Simulation summary

rhombohedral Bi [R-3m], (0001) surface, 3.9 Å film by GGA-PBEsol → surface energy 0.24 J m⁻² [measured: Bi (phase not stated): mean surface energy = 0.5 J/m² (513 K)]
ThSi2-type BaGe2, (110)-oriented surface, film thickness 5.0 Å by BLYP (remark: doubtful: it includes the strain energy of another functional's geometry) → surface energy 0.27 J m⁻²
rhombohedral AlInN2 [R3m, rhombohedral], (11-20)-oriented surface, film thickness 9.9 Å by GGA-PBEsol → surface energy 1.53 J m⁻²
PtCu2 [P21/m], (001) surface, 12.8 Å film by r²SCAN → surface energy 1.38 J m⁻²
α-cristobalite-like CO2 [P41212], (001) surface, 5.6 Å film by GGA-PBE (remark: doubtful: it includes the strain energy of another functional's geometry) → surface energy -0.42 J m⁻²
α-cristobalite SiO2, (100)-oriented surface, film thickness 7.5 Å by SCAN (remark: doubtful: it includes the strain energy of another functional's geometry) → surface energy 0.62 J m⁻² [measured: SiO2 (amorphous, fused silica): mean surface energy = 0.3 J/m² (approximate, solid-vapour)]
Ta2O5 [Cmmm], (010) surface, 13.0 Å film by PW91 (remark: doubtful: it includes the strain energy of another functional's geometry) → surface energy 0.56 J m⁻²
hexagonal TaGe2 [P6222, hexagonal], (0001)-oriented surface, film thickness 9.0 Å by GGA-PBEsol → surface energy 2.05 J m⁻²
Ru, (11-20)-oriented surface, film thickness 9.5 Å by DFT-LDA (remark: doubtful: it includes the strain energy of another functional's geometry) → surface energy 4.10 J m⁻²
orthorhombic Si3C [Pmn21, orthorhombic], (100)-oriented surface, film thickness 10.0 Å by MEAM (force field) → surface energy 2.25 J m⁻²
2H-ZnSe, (10-10)-oriented surface, film thickness 7.0 Å by GGA-PBE → surface energy 0.27 J m⁻² [measured: ZnSe (F-43m): surface energy = 0.6 J/m² ((110) face, fracture energy, fracture experiments)]
Fe3CoPdNi [Cm], (010) surface, 3.6 Å film by GGA-PBEsol → surface energy 2.50 J m⁻²
trigonal SrGaAl2Si [P-3m1, trigonal], (11-20)-oriented surface, film thickness 6.3 Å by GGA-PBE → surface energy 0.73 J m⁻²
tetragonal NdRh2Si2 [I4/mmm, tetragonal], (100)-oriented surface, film thickness 6.1 Å by optB88-vdW (remark: doubtful: it includes the strain energy of another functional's geometry) → surface energy 1.97 J m⁻²
tetragonal HfO2, (100)-oriented surface, film thickness 9.0 Å by GGA-PBE → surface energy 1.44 J m⁻²
orthorhombic HfTiGe2 [Amm2, orthorhombic], (010)-oriented surface, film thickness 3.8 Å by AM05 (remark: doubtful: it includes the strain energy of another functional's geometry) → surface energy 1.92 J m⁻²
KNa2SbS4 [I-42m], (001) surface, 11.7 Å film by GGA-PBEsol → surface energy 0.20 J m⁻²
Ni2Ag3 [C2/m], (100) surface, 3.8 Å film by EAM (force field) → surface energy 1.27 J m⁻²
hexagonal Cs3NbAl2C3 [P-62m, hexagonal], (10-10)-oriented surface, film thickness 16.1 Å by GGA-PBE (remark: doubtful: the cells may differ in a second way, such as a distortion that only some of them made, so their differences needn't come from the stated change) → surface energy 0.00 J m⁻²
tetragonal Sr2HfZrO6 [I4/m, tetragonal], (100)-oriented surface, film thickness 5.8 Å by r²SCAN (remark: doubtful: it includes the strain energy of another functional's geometry) → surface energy 1.17 J m⁻²
monoclinic WMo6 [C2/m, monoclinic], (001)-oriented surface, film thickness 15.7 Å by r²SCAN (remark: doubtful: it includes the strain energy of another functional's geometry) → surface energy 3.29 J m⁻²
orthorhombic Ta2AsP [Imm2, orthorhombic], (010)-oriented surface, film thickness 3.4 Å by DFT-LDA (remark: doubtful: it includes the strain energy of another functional's geometry) → surface energy 2.16 J m⁻²
MgGeAs2 [I-42d], (110) surface, 4.2 Å film by GGA-PBEsol → surface energy 0.56 J m⁻²
tetragonal InAlP2 [P-4m2, tetragonal], (100)-oriented surface, film thickness 14.0 Å by PET-OMat-S+D3(BJ) (machine-learned potential) → surface energy 0.95 J m⁻²